Calculated properties

SevenNet-l3i5 (machine-learned potential) gives Mo substituting for Nb (site 1 of 6) in Nb4AsP3 (Pmm2) (1 in 16) a ΔE_sub of 0.38 eV.

LDA predicts that AgHg2BS4 (Pmn21) has a calculated widest DOS gap near the Fermi level E_F of 0.773 eV and a calculated HOMO-LUMO gap of 0.773 eV.

rev-vdW-DF2 predicts that the (100) surface of TiRhSi (Pnma) (6.2 Å film) has a workfunction of 3.22 eV.

HSE06 gives the (110) surface of MnRh2Al (Fm-3m) (4.2 Å film) (remark: doubtful) a spin polarization P close to the Fermi level of -34.61 %.

r2SCAN predicts that Fe incorporated on the W sublattice (Fe_W) in tetragonal ordered W0.5Mo0.5Ni (P4/mmm, No. 123) (site fraction 1/8) has an average DOS within approximately ±0.4 eV of the Fermi level of 0.900 states/eV per atom, a spin polarization P close to the Fermi level of -2.00 % and a maximum spin magnetic moment on a single atom of 2.957 Bohr magnetons.

PET-OMat-S (machine-learned potential) gives Cu incorporated on the Ge sublattice (Cu_Ge) (site 1 of 2) in trigonal Pt2Ge (P31m, No. 157) (site fraction 1/9) a ΔE_sub of 0.97 eV.

HSE06 predicts that monoclinic Ga2Al2B2AsP5 (C2, No. 5) has a ΔE_f of -0.32 eV/atom.

HSE06 predicts that trigonal La3FeAl2O9 (P-3m1, No. 164) has a calculated HOMO-LUMO gap of 3.606 eV and a maximum spin magnetic moment on a single atom of 4.127 Bohr magnetons.

r2SCAN predicts that the tetragonal Cs2SnBr4I2 (100) surface (I4/mmm, No. 139) (t_film = 11.9 Å) has a surface energy γ of 0.10 J/m².

HSE06 predicts that a thin film exposing the (100) face of Ag4Zn5 (≈8-Å-thick layer, film plane {110} in the underlying cubic frame, outermost Ag exchanged for Au) has a calculated energy gap of 0.00 eV.

PET-OMat-S (machine-learned potential) gives the rhombohedral Ti2Ir3Sn2 (11-20) surface (R3m, No. 160) (t_film = 11.0 Å) a surface energy γ of 1.35 J/m².

MS0 gives P substituting for N in ZrWN (P4/nmm) (1 in 8) (remark: doubtful: it includes the strain energy of another functional's geometry) a ΔE_sub of 1.62 eV.

r2SCAN predicts that Y3Ag2PdSi2Ge (Amm2) has a cell volume per atom of 19.8 Å³/atom.

vdW-DF3-opt2 predicts that orthorhombic TaW5Mo6 (Immm, No. 71) has an average DOS within approximately ±0.4 eV of the Fermi level of 0.509 states/eV per atom.

r2SCAN+D3(BJ) predicts that HfTaAg (P4/nmm) has a ΔE_f of -0.05 eV/atom.

MACE-MPA-0 (machine-learned potential) gives W incorporated on the Fe sublattice (W_Fe) (site 2 of 4) in cubic Fe13Ge3 (Pm-3m, No. 221) (site fraction 1/26) a ΔE_sub of 0.16 eV.

MEAM (force field) gives the hexagonal Co (0001) surface (P6/mmm, No. 191) (t_film = 10.4 Å) a surface energy γ of 2.05 J/m². When Co (phase not stated) is measured, the mean surface energy is 2.282 J/m² (high temperature, printed temperature unit doubtful).

optPBE-vdW predicts that a neutral La vacancy in La2NiIn10 (I4/mmm) (26-atom cell) (remark: doubtful) has an average DOS within approximately ±0.4 eV of the Fermi level of 0.374 states/eV per atom.

r2SCAN+D3(BJ) predicts that neutral H at an interstitial site (H_i) in monoclinic Ca3Sb2S4Te2 (C2/m, No. 12) (supercell of 33 atoms) has a calculated widest DOS gap near the Fermi level E_F of 0.736 eV and a calculated HOMO-LUMO gap of 0.000 eV.

PET-OMat-S (machine-learned potential) gives trigonal Sc4Co6InGa (P-3m1, No. 164) a cell volume per atom of 14.9 Å³/atom.

vdW-DF2 gives the Cu3Ti-type Cu3Sn (001) surface (t_film = 4.8 Å) a workfunction of 4.74 eV.

r2SCAN gives Sc incorporated on the Ti sublattice (Sc_Ti) in monoclinic TiRu2Ni2Al3 (Cm, No. 8) (site fraction 1/4) a ΔE_sub of 0.22 eV.

PET-OMAD-S (machine-learned potential) gives cubic Ti4N (Pm-3m, No. 221) a cell volume per atom of 14.0 Å³/atom.

vdW-DF-C09 predicts that a neutral native O interstitial (O_i) in hexagonal SrHOI (P63mc, No. 186) (32-site supercell, all Δμ = 0 relative to the elemental phases) (remark: doubtful: it includes the strain energy of another functional's geometry) has an E_form of 0.04 eV.

PBEsol+DMFT gives the (110) surface of MnRuCoSi (F-43m) (6.1 Å film) a maximum dynamically screened moment of a d shell in the paramagnetic state of 3.635 Bohr magnetons and a maximum instantaneous local moment of a d shell of 3.781 Bohr magnetons.

AM05 gives Ni6InSn (P-6m2) an average DOS within approximately ±0.4 eV of the Fermi level of 1.116 states/eV per atom.

r2SCAN+D4 predicts that CuAl7 (P1) has an average DOS within approximately ±0.4 eV of the Fermi level of 0.330 states/eV per atom.

r2SCAN predicts that a neutral vacancy on the O sublattice (V_O) (site 2 of 2) in tetragonal SrLaAs2O8 (I-4, No. 82) (supercell of 24 atoms) has an average displacement of first-nearest-neighbor atoms away from the defect site of 0.937 Å and a greatest distance moved by any host atom of 0.954 Å.

r2SCAN predicts that a neutral Ti vacancy (site 2 of 3) in HfTi6SiC4 (P-6m2) (48-atom cell) has an average DOS within approximately ±0.4 eV of the Fermi level of 0.423 states/eV per atom.

r2SCAN gives the monoclinic Pb2Cd2S3Te (010) surface (Cm, No. 8) (t_film = 6.1 Å) a mean NN distance of 2.616 Å, a slab thickness between the outermost nuclei of 5.124 Å and a minimum atomic pair distance r_min of 2.485 Å.

LAK predicts that substitutional Al (Al_Cr) (12-fold site) in cubic Cr (Pm-3n, No. 223) (site fraction 1/32) has an average DOS within approximately ±0.4 eV of the Fermi level of 0.735 states/eV per atom.

PBE0 predicts that monoclinic CsHF (C2/m, No. 12) has a calculated widest DOS gap near the Fermi level E_F of 8.095 eV and a calculated HOMO-LUMO gap of 8.095 eV.